First-principles data

Crystal	Space group	System	Theory	Cubic forces at classical thermal displacements percent of harmonic	Four phonon percent of heat carrying phonons scattering	Tunnelling percent of conductivity
InAl2F9	P321	at a temperature of 300 K	DFT-r2SCAN	17	10	12